Calculated properties

Formula	Case	Functional	Remark	Result
low-density a-InGaZnO$_{4}$ (ρ = 4.75 g/cm³)	Ga atom (bonded to 4 O; 3.54 Å from the defect) at an O vacancy holding two H (charge 0; as two H on metals; the missing O was bonded to 2 In, 1 Ga and 1 Zn; nearest metals In at 2.0 Å, Ga at 2.3 Å, In at 2.5 Å, Zn at 2.5 Å and Zn at 3.4 Å)	HSE06 on r²SCAN geometries	such values missed their lab check; a learned potential made the glass; the sign means little, as η is near 1	quadrupole coupling C_Q of ⁷¹Ga -19.0 MHz
Ga$_{2}$O$_{3}$ in the amorphous phase	Ga atom (bonded to 4 O at 1.83 to 1.87 Å) (the highest in coupling of 3 such), defect-free, quenched sample 1	r2SCAN	such values missed their lab check; a learned potential made the glass	quadrupole coupling C_Q of ⁷¹Ga -12.9 MHz; field-gradient asymmetry η 0.69